First-principles data

At the r²SCAN level, In₃Mg₂Sr [#63] shows a real part of the dielectric constant at a wavelength of 633 nm of -14 and an imaginary permittivity ε″ at 633 nm of 30.
According to r²SCAN, Heusler SnMnCu₂ has a real part of the dielectric constant at a wavelength of 633 nm of -0.70 and an imaginary permittivity ε″ at 633 nm of 27.